DFT (PBE) gives AlBNAs (R3m) (-2.25% biaxial strain in the (0001) plane, other dimensions held) (remark: without LO-TO splitting) a highest Γ-point phonon frequency of 862 cm^-1.